formula	symmetry	case	method	remark	result
Ti3Cu4Al2(11-20) slab	P-3m1, no. 164	film 4.2 angstroms in thickness	SevenNet-l3i5 (machine-learned potential)	-	specific surface energy 1.41 J/m^2
FeCuO3	R-3, no. 148	-	GGA-PBEsol	not the ground state; without LO-TO splitting	highest optical phonon frequency at Γ 617 cm-1
VPtSSe3	Cm, no. 8	sheet, 1 ML	r2SCAN+D3(BJ)	-	calculated E_gap 0.52 eV
Ba6PtSb2	P31m	-	HSE06 hybrid DFT	-	D(E) averaged from about 0.4 eV below to about 0.4 eV above EF 0.737 states/eV per atom